DFT results

Compound & Case & Functional & Remark & Transition-state Bader charge of the reacting Pt atom [e] & Transition-state Bader charge of the reacting Mo atom [e] & Transition-state Bader charge of the reacting Cl atom [e] \\
\hline
clean platinum (111) surface & reaction MoCl5 → MoCl4* + Cl*, in-plane cell area 1.07 nm² & r2SCAN+rVV10 & its electronic state is in doubt & -0.22 & 1.71 & -0.39 \\